{"compound": "rock-salt PbSe", "system": "Au_Pb", "method": "r2SCAN+rVV10 with HSE06 band edges + a hydrogenic model with r2SCAN's band mass", "remark": "spin-orbit coupling matters here, and is left out; less sure for a partly filled d or f shell; this method missed its lab check", "transition level above valence band (0/-1) [eV]": 0.00, "transition level below conduction band (0/-1) [eV]": 0.72}
{"compound": "interstitial hydrogen in amorphous indium silicon oxide (In:Si = 5:1)", "system": "average over sites", "method": "HISS", "remark": "a learned potential made the glass; not checked against measurements; in r2SCAN it would probably ionise first at some sites", "lowest single-hop barrier (charge -1, H moves among the metals) [eV]": 0.81}
{"compound": "(111) surface of iridium with 25% of its fcc hollows occupied by oxygen in a 2×2 superstructure", "system": "Br atom (bonded to Si) of intact adsorbed SiBr4, surface concentration Γ = 0.98 nm⁻²", "method": "RPBE ΔSCF on r2SCAN+rVV10 geometries", "remark": "its lab check passed, but had no case like this; at best metastable, as a reacted form is lower", "core-level Br 3d5/2 binding energy (from the Fermi level, calibrated to one measured line) [eV]": 69.01}
{"compound": "BN", "space_group": "F4̄3m, No. 216", "system": "B_N, charge +3, spin 1/2, about C1 symmetry, nucleus: B with 4 N at 1.53 to 1.61 Å, 2.32 Å from the atom with the most spin", "method": "DD-PBE0 on HSE06 geometries", "remark": "this charge is never the stable one", "isotropic ¹¹B hyperfine coupling a [MHz]": 13.9, "axial ¹¹B hyperfine coupling b (A∥ = a + 2b) [MHz]": 1.47, "quadrupole coupling eQVzz/h of ¹¹B [MHz]": 1.17, "net spin on the atom (in its Voronoi cell) [electrons]": 0.011}